Calculations on Cl-for-Mo substitution at the CSL interface of tetragonal MoSi2(110) and WC-type TaN(0001) (N-terminated) (one solute atom per 0.71 nm², matched at 4:9 surface cells, rotated by 0.1°, TaN strained by 2.8% and 2.5%) with DFT-r2SCAN (remark: not checked against measurements; an idealized interface, with no sites tried inside the TaN; may depend strongly on the coverage; the fracture surfaces are metastable; the host has moments that may be an artifact) yield a free-surface segregation energy from a substitutional site in bulk MoSi2 (negative if bound), solute on the MoSi2 fracture surface of -9.21 eV.

Calculations on the Si-for-Mo substitution at the coincidence interface of Ru(0001) on tetragonal MoSi2(110) (one antisite atom per 1.24 nm², matched at 7:19 surface cells, rotated by 4.2°, Ru strained by 1.6% and 1.3%) with DFT-r2SCAN (remark: not checked against measurements; an idealized interface, with no sites tried inside the Ru; a lower structure may exist; a lower, rearranged form isn't counted; the conductor would break within itself first) yield a free-surface segregation energy from a substitutional site in bulk MoSi2 (negative if bound) (antisite atom on the Ru fracture surface) of -5.23 eV.